tetragonal Hf<sub>2</sub>NbGe<sub>2</sub> (space group P4/mbm)
functional: r2SCAN meta-GGA
mean ε2 of the transitions between bands from 800 to 2500 nm: 29.4
mean absorption of a small sphere in water from 700 to 1350 nm: 5.7 μm² per μm³
mean absorption of a small sphere in water from 400 to 700 nm: 12.9 μm² per μm³